DFT results

NiHgAl4 (space group R-3m), biaxially strained by -1% in the (0001) plane; MACE-MPA-0 (machine-learned potential); volume 17.5 Å³ per atom
MnFeCo (space group Fmm2); RPBE (remark: doubtful: it includes the strain energy of another functional's geometry); formation energy per atom 0.10 eV/atom